First-principles data

## amorphous form of Ga2O3, O atom (bonded to 3 Ga; 2.92 Å from the defect) at interstitial H (charge +1; as a hydroxyl; nearest metals Ga at 2.4 Å, Ga at 2.4 Å, Ga at 2.6 Å, Ga at 2.7 Å and Ga at 3.4 Å)
r²SCAN results
remark: not checked against measurements; a learned potential made the glass; without the cell's charged background, about 0.2 eV higher per unit of positive charge; with the core hole its sign may differ
initial-state O 1s binding-energy shift (relative to its element's mean in the defect-free film): 0.51 eV
initial-state O 1s binding-energy shift (relative to the same atom without the defect): 0.02 eV

## amorphous In-Ga-O with In:Ga = 2:1, O atom (bonded to 3 In; to 4 In without the defect; 2.52 Å from the defect) at interstitial H (charge -1; as H on metal; nearest metals In at 1.8 Å, In at 1.9 Å, In at 2.9 Å, In at 3.0 Å and Ga at 3.7 Å)
r²SCAN results
remark: not checked against measurements; a learned potential made the glass; usually not the lowest form at this charge; without the cell's charged background, about 0.2 eV higher per unit of positive charge; with the core hole its sign may differ
initial-state O 1s binding-energy shift (relative to its element's mean in the defect-free film): -0.73 eV
initial-state O 1s binding-energy shift (relative to the same atom without the defect): -0.35 eV